LDA run on PtPdCoNi intermetallic (Imma) finished: magnetic moment = 0.85 μ_B/atom